First-principles data

crystal & symmetry & case & theory & remark & average transverse strain [%] \\
\hline
In4Se3S & P3m1 & +1% uniaxial strain along [1-100] & PBE+D3(BJ) & - & -0.283 \\
tetragonal ordered Hf$_{0.5}$Zr$_{0.5}$N & P4/mmm & ε_[110] = -1.5%, uniaxial & DFT-PBE & - & 0.269 \\
trigonal Y$_3$Sc$_2$AlN$_6$ (yttrium scandium aluminum nitride) & P3m1 & ε_[11$\bar{2}$0] = -1.2%, uniaxial & DFT-PBE & - & 0.317 \\
Ba2ZrTiO6 & P4/mmm & +1.6% uniaxial strain along [110] & DFT-r2SCAN & - & -0.367 \\
tetragonal Ru$_4$Pt$_2$NiAl$_7$ intermetallic & P4mm & ε_[110] = -2.4%, uniaxial & DFT-r2SCAN & - & 0.640 \\
InGaSe2 & P3m1 & +1.5% uniaxial strain along [11-20] & rev-vdW-DF2 & - & -0.388 \\
cubic Y$_3$Ni$_6$Si$_2$ (yttrium nickel silicide) & Im$\bar{3}$m & ε_[111] = -1.2%, uniaxial & DFT-PBE & doubtful & 0.241 \\
ZrTaC2 & R-3m & +2.4% uniaxial strain along [0001] & DFT-PBEsol & - & -0.563 \\
rhombohedral W$_3$Mo$_3$Co$_7$ intermetallic & R3m & ε_[0001] = +1%, uniaxial & DFT-PBEsol & - & -0.233 \\
tetragonal Ag2 K2 Se1 Te1 & P4mm & ε_[001] = +0.8%, uniaxial & DFT-PBEsol & - & -0.249 \\
hexagonal W$_2$MoN$_3$ (tungsten molybdenum nitride) & P$\bar{6}$m2 & ε_[1$\bar{1}$00] = -3%, uniaxial & DFT-PBEsol & - & 0.752 \\
Pb2FeNbO6 & P4/mmm & -0.8% uniaxial strain along [001] & DFT-PBEsol & - & 0.199 \\
W4Se5Te3 & P3m1 & -1% uniaxial strain along [1-100] & PBE+D3(BJ) & - & 0.174 \\
trigonal Li$_2$MnO$_2$ (lithium manganese oxide) & P$\bar{3}$m1 & ε_[0001] = +1%, uniaxial & DFT-PBEsol & - & -0.246 \\
hexagonal Zr$_6$CoAl$_2$ intermetallic & P$\bar{6}$2m & ε_[11$\bar{2}$0] = +3%, uniaxial & DFT-PBEsol & - & -0.825 \\
rhombohedral Bi$_2$RuFeO$_6$ (bismuth ruthenium iron oxide) & R3 & ε_[0001] = +2.4%, uniaxial & DFT-PBEsol & - & -0.536 \\
Mo$_2$GaC MAX phase & - & ε_[1$\bar{1}$00] = -2.4%, uniaxial & DFT-PBEsol & - & 0.671 \\
6H-ZnS & - & ε_[0001] = -4.5%, uniaxial & DFT-PBE & - & 1.123 \\
β-Si$_3$N$_4$ & - & ε_[0001] = +1.5%, uniaxial & DFT-PBEsol & - & -0.283 \\
trigonal HfTa$_5$C$_6$ (hafnium tantalum carbide) & P$\bar{3}$m1 & ε_[0001] = +1.2%, uniaxial & DFT-PBEsol & - & -0.300 \\
trigonal In$_5$GaP$_6$ (indium gallium phosphide) & P3m1 & ε_[0001] = -1.5%, uniaxial & DFT-PBEsol & - & 0.364 \\
beta-SrSi2 & I41/amd & -1.2% uniaxial strain along [001] & DFT-r2SCAN & - & 0.310 \\
hexagonal ordered Ge$_{1.5}$Si$_{1.5}$N$_4$ & P$\bar{6}$ & ε_[11$\bar{2}$0] = -1%, uniaxial & DFT-PBEsol & - & 0.281 \\
rhombohedral NaLiTa$_2$O$_6$ (sodium lithium tantalum oxide) & R3 & ε_[0001] = -1.5%, uniaxial & DFT-PBE & - & 0.393 \\